Simulation summary

- orthorhombic Sn$_{2}$PdLa in No. 63: HSE (remark: doubtful: the k-mesh, or the interpolation on it, may be too coarse) mean density of states in a window of roughly ±0.2 eV centred on E$_{F}$ 0.365 states/eV per atom
- tetragonal Ru$_{2}$ReSb in No. 139: SevenNet-0 (machine-learned potential) minimum optical phonon frequency ω$_{min}$ at the Γ point (imaginary modes negative) -123.2 cm-1
- monoclinic Ni$_{4}$La$_{2}$Sb$_{2}$CN in No. 12: PET-OMAD-S (machine-learned potential) average volume per atom 16.2 A^3/atom
- Sn2Cu5S7 in C2: LAK mean density of states in a window of roughly ±0.4 eV centred on E$_{F}$ 0.395 states/eV per atom
- hexagonal Ga$_{2}$InLa$_{6}$ in No. 189: PET-OMat-S (machine-learned potential) (remark: without LO-TO splitting) top zone-centre optical mode 156 cm-1
- PtIr3Al4 in Im-3m: HSE (remark: without LO-TO splitting) top zone-centre optical mode 327 cm-1
- orthorhombic IrNbSi in No. 62: r²SCAN formation energy from the elements -0.93 eV per atom
- tetragonal Pd$_{6}$MnNb in No. 123, at 10 GPa: GGA-PBEsol mean density of states in a window of roughly ±0.2 eV centred on E$_{F}$ 0.333 states/eV per atom, degree of spin polarisation around E$_{F}$ 30.95 %, polycrystalline shear modulus in the Voigt-Reuss-Hill approximation 106.7 GPa, E$_{Hill}$ 280.3 GPa, elastic stiffness c11 344.1 GPa, elastic stiffness c12 208.5 GPa